Computed values

r²SCAN with HSE06 band edges predicts that a Ga_Ag center in orthorhombic GaAgS2 (remark: further charges may be stable) has a (0/2+) level relative to the valence band maximum of 1.46 eV and a (0/2+) level's depth below the conduction band minimum of 0.92 eV.
HSE06 hybrid DFT predicts that a H_i center in monoclinic BaPdP2O8 in C2/m (remark: further charges may be stable) has a (0/+) level relative to the valence band maximum of 1.68 eV and a (0/+) level's depth below the conduction band minimum of 0.92 eV.
r²SCAN with HSE06 band edges predicts that an Al_Be center in chalcopyrite SnBeAs2 has a (0/+) level relative to the valence band maximum of 1.31 eV and a (0/+) level's depth below the conduction band minimum of 0.03 eV.
r²SCAN with HSE06 band edges gives a V_P center in monoclinic Cu2P7 in C2/m (Wyckoff position 8j (0.02, 0.25, 0.58)) (remark: further charges may be stable) a (-/0) level relative to the valence band maximum of 1.14 eV and a (-/0) level's depth below the conduction band minimum of 0.15 eV.
HSE06 hybrid DFT predicts that a F_O-Sb_Sn pair in cassiterite (SnO2) (remark: at or just beyond a band edge in HSE06) has a (0/2+) level relative to the valence band maximum of 2.89 eV and a (0/2+) level's depth below the conduction band minimum of -0.05 eV.
HSE06 hybrid DFT gives a Li_Sr center in cubic TiSr6O8 in Fm-3m a (-/+) level relative to the valence band maximum of 1.04 eV and a (-/+) level's depth below the conduction band minimum of 3.70 eV.
HSE06 hybrid DFT predicts that an Al_In-Mg_In pair in c-In2O3 (remark: the host may rearrange around Al_In–Mg_In(+1)) has a (0/+) level relative to the valence band maximum of 0.46 eV and a (0/+) level's depth below the conduction band minimum of 2.14 eV.
r²SCAN+rVV10 with HSE06 band edges gives an I_Te center in rhombohedral LaKTe2 in R-3m a (0/+) level relative to the valence band maximum of 2.14 eV and a (0/+) level's depth below the conduction band minimum of 0.06 eV.
r²SCAN with HSE06 band edges predicts that O on P's site in CaAgP in P-62m (site 2d at 1/3 2/3 0.5) has a (0/+) level relative to the valence band maximum of 0.15 eV and a (0/+) level's depth below the conduction band minimum of 0.01 eV.
DD-RSH-CAM gives an In_S center in monoclinic In3YS6 in P21/m (2e site (0.1, 0.25, 0.45)) (remark: further charges may be stable; From another starting structure this defect rearranged the whole cell, so a lower form exists, its energies are upper limits, and its levels may be wrong) a (+/3+) level relative to the valence band maximum of 1.63 eV, a (+/3+) level's depth below the conduction band minimum of 0.53 eV, a (0/+) level relative to the valence band maximum of 1.75 eV, a (0/+) level's depth below the conduction band minimum of 0.41 eV, a (-/0) level relative to the valence band maximum of 1.84 eV and a (-/0) level's depth below the conduction band minimum of 0.32 eV.
r²SCAN+rVV10 with HSE06 band edges predicts that H vacancy in C6H5Cl2NaO4S in P21/c (site 4e at 0.26 0.67 0.75) has a (-/0) level relative to the valence band maximum of 3.22 eV and a (-/0) level's depth below the conduction band minimum of 1.58 eV.
r²SCAN+rVV10 with HSE06 band edges gives a Pr_Zn center in orthorhombic ZnMgSe2 in Pmn21 (remark: 4f levels left out) a (0/+) level relative to the valence band maximum of 2.94 eV and a (0/+) level's depth below the conduction band minimum of 0.04 eV.
HSE06 hybrid DFT gives a Ti_Si-V_N pair in beta-Si3N4 a (+/3+) level relative to the valence band maximum of 0.32 eV, a (+/3+) level's depth below the conduction band minimum of 5.46 eV, a (0/+) level relative to the valence band maximum of 1.87 eV, a (0/+) level's depth below the conduction band minimum of 3.91 eV, a (-/0) level relative to the valence band maximum of 2.83 eV and a (-/0) level's depth below the conduction band minimum of 2.94 eV.
HSE06 hybrid DFT gives a H_i center in rhombohedral NbTaLi2O6 in R3 a (0/+) level relative to the valence band maximum of 4.31 eV, a (0/+) level's depth below the conduction band minimum of 0.84 eV, a (-/0) level relative to the valence band maximum of 4.72 eV and a (-/0) level's depth below the conduction band minimum of 0.43 eV.
PBE0 gives a Ti_Hf-V_Hf pair in tetragonal HfSiO4 in I41/amd (remark: the host may rearrange around Ti_Hf–v_Hf(+1)) a (0/+) level relative to the valence band maximum of 1.33 eV.
DD-RSH-CAM gives a Li_Ca center in monoclinic WMgCa2O6 in P21/c a (0/+) level relative to the valence band maximum of 1.86 eV, a (0/+) level's depth below the conduction band minimum of 4.29 eV, a (-/0) level relative to the valence band maximum of 2.20 eV and a (-/0) level's depth below the conduction band minimum of 3.95 eV.
HSE06 hybrid DFT predicts that a Cl_S center in orthorhombic Cs3AsS4 in Pnma (4c site (0.21, 0.25, 0.75)) has a (0/+) level relative to the valence band maximum of 1.63 eV, a (0/+) level's depth below the conduction band minimum of 1.85 eV, a (-/0) level relative to the valence band maximum of 2.04 eV and a (-/0) level's depth below the conduction band minimum of 1.44 eV.
r²SCAN+rVV10 with HSE06 band edges predicts that a F_Se center in tetragonal Cd4TeSe2S in I-42m (remark: further charges may be stable) has a (-/+) level relative to the valence band maximum of 1.49 eV and a (-/+) level's depth below the conduction band minimum of 0.07 eV.
r²SCAN+rVV10 with HSE06 band edges predicts that a F_S center in monoclinic TiS3 in P21/m (2e site (0.74, 0.25, 0.45)) (remark: further charges may be stable) has a (0/+) level relative to the valence band maximum of 1.00 eV and a (0/+) level's depth below the conduction band minimum of 0.08 eV.
r2SCAN meta-GGA gives C on O's site next to Zr on Al's site in α-Al2O3 in R-3c (remark: C_O–Zr_Al(-2) is lower with its parts further apart; C_O–Zr_Al(-2) has rearranged away from the named sites; the host may rearrange around C_O–Zr_Al(-2); C_O–Zr_Al(-3) has rearranged away from the named sites; the host may rearrange around C_O–Zr_Al(-3)) a (3-/2-) level relative to the valence band maximum of 7.21 eV.
HSE06 hybrid DFT gives Se vacancy in Al2TeSe2 in I41md a (0/2+) level relative to the valence band maximum of 1.01 eV, a (0/2+) level's depth below the conduction band minimum of 2.28 eV, a (-/0) level relative to the valence band maximum of 2.07 eV, a (-/0) level's depth below the conduction band minimum of 1.22 eV, a (2-/-) level relative to the valence band maximum of 2.53 eV and a (2-/-) level's depth below the conduction band minimum of 0.75 eV.
HSE06 hybrid DFT predicts that a Zn_i center in monoclinic Bi6ZnO15P2 in C2 (remark: further charges may be stable) has a (0/2+) level relative to the valence band maximum of 2.83 eV and a (0/2+) level's depth below the conduction band minimum of 1.23 eV.
r²SCAN with HSE06 band edges gives a H_i center in cerussite (PbCO3) a (-/+) level relative to the valence band maximum of 2.98 eV and a (-/+) level's depth below the conduction band minimum of 1.65 eV.
r²SCAN with HSE06 band edges predicts that a Zn_Ga center in tetragonal Ga2ZnS4 in P-42m (remark: further charges may be stable) has a (-/0) level relative to the valence band maximum of 0.72 eV and a (-/0) level's depth below the conduction band minimum of 2.45 eV.